Computed values

* CsSbTeO6 (P312), neutral O vacancy, O-rich: HSE06 hybrid DFT defect formation energy 2.7 eV
* LaNaSe$_2$ (R$\bar{3}$m), neutral missing lanthanum atom (VLa), at the La-rich extreme: r2SCAN+rVV10 defect formation energy 9.1 eV
* Bi3InTe6 (Cm), neutral Te vacancy, Te-rich: r2SCAN+rVV10 defect formation energy 1.6 eV
* Ru$_{15}$Sr$_{16}$O$_{48}$ (P$\bar{1}$), neutral missing oxygen atom (VO), at the O-rich extreme: r2SCAN meta-GGA defect formation energy 2.3 eV
* Ca3N2 (Ia-3), neutral N vacancy, N-rich: r2SCAN meta-GGA defect formation energy 2.6 eV
* Zr$_3$GaN$_2$ (P6$_3$/mmc), neutral missing nitrogen atom (VN), at the N-rich extreme: r2SCAN meta-GGA defect formation energy 3.9 eV
* CdSiN$_2$ (Pna2$_1$), neutral missing nitrogen atom (VN), at the N-rich extreme: r2SCAN meta-GGA defect formation energy 4.1 eV
* CdBiSb (P1), neutral Bi vacancy, Bi-rich: r2SCAN+rVV10 defect formation energy 0.6 eV
* cubic cesium manganese fluoride (Pm$\bar{3}$m), neutral missing manganese atom (VMn), at the Mn-rich extreme: r2SCAN+U defect formation energy 4.7 eV
* gadolinium molybdate (P$\bar{4}$2$_1$m), neutral missing oxygen atom (VO), at the O-rich extreme: r2SCAN meta-GGA defect formation energy 5.1 eV
* WHfLi$_2$O$_6$ (R3), neutral missing oxygen atom (VO), at the O-rich extreme: r2SCAN meta-GGA defect formation energy 6.4 eV
* AlCo$_2$Fe$_2$ (R$\bar{3}$m), neutral missing cobalt atom (VCo), at the Co-rich extreme: r2SCAN meta-GGA defect formation energy 1.8 eV
* CuGeAsSe (R3m), neutral missing selenium atom (VSe), at the Se-rich extreme: r2SCAN meta-GGA defect formation energy 1.8 eV
* Mg2Rh (I4/mmm), neutral Mg vacancy, Mg-rich: r2SCAN meta-GGA defect formation energy 2.4 eV
* Li2SnSe3 (Cc), neutral Se vacancy, Se-rich: r2SCAN+rVV10 defect formation energy 1.4 eV
* Mg$_6$Ge$_2$Si (Immm), neutral missing magnesium atom (VMg), at the Mg-rich extreme: r2SCAN meta-GGA defect formation energy 1.7 eV
* Zn$_3$PtSr$_2$ (Fmmm), neutral missing zinc atom (VZn), at the Zn-rich extreme: r2SCAN meta-GGA defect formation energy 0.7 eV
* Ti2CaBaO6 (Amm2, no. 38), neutral O-site vacancy (V_{O}), O-rich: r2SCAN meta-GGA defect formation energy 5.8 eV
* L21 InZrAu$_2$, neutral missing indium atom (VIn), at the In-rich extreme: r2SCAN meta-GGA defect formation energy 0.7 eV
* cubic LaAlO3 (Pm-3m), neutral O vacancy, O-rich: HSE06 hybrid DFT defect formation energy 6.4 eV
* murdochite-type MnNi$_6$O$_8$ (Fm$\bar{3}$m), neutral missing nickel atom (VNi), at the Ni-rich extreme: r2SCAN+U defect formation energy 4.0 eV
* Al$_3$Ag$_2$Ca (P6/mmm), neutral missing calcium atom (VCa), at the Ca-rich extreme: GGA-PBEsol defect formation energy 3.1 eV
* Ba2GaGeN (P21/m), neutral N vacancy, N-rich: r2SCAN meta-GGA defect formation energy 1.4 eV
* MgSr$_2$TeO$_6$ (C2/m), neutral missing oxygen atom (VO), at the O-rich extreme: HSE06 hybrid DFT defect formation energy 3.6 eV
* Na$_5$H$_7$Se$_4$O$_{18}$ (P$\bar{1}$), neutral missing oxygen atom (VO), at the O-rich extreme: r2SCAN meta-GGA defect formation energy 0.7 eV
* Fe$_4$MnHf (F$\bar{4}$3m), neutral missing iron atom (VFe), at the Fe-rich extreme: r2SCAN meta-GGA defect formation energy 2.2 eV
* NbScN$_2$ (P6$_3$/mmc), neutral missing nitrogen atom (VN), at the N-rich extreme: r2SCAN meta-GGA defect formation energy 4.5 eV
* ZrLu$_2$O$_5$ (Cmcm), neutral missing oxygen atom (VO), at the O-rich extreme: HSE06 hybrid DFT defect formation energy 6.5 eV
* NdGaSb2 (I-42d), neutral Ga vacancy, Ga-rich: r2SCAN meta-GGA defect formation energy 1.0 eV
* CuPtTb$_2$ (Pmc2$_1$), neutral missing copper atom (VCu), at the Cu-rich extreme: r2SCAN meta-GGA defect formation energy 0.9 eV
* GeSiO4 (I-4), neutral O vacancy, O-rich: r2SCAN meta-GGA defect formation energy 4.1 eV
* Cu$_2$Tl$_2$GeTe$_4$ (Fmm2), neutral missing copper atom (VCu), at the Cu-rich extreme: r2SCAN meta-GGA defect formation energy 0.0 eV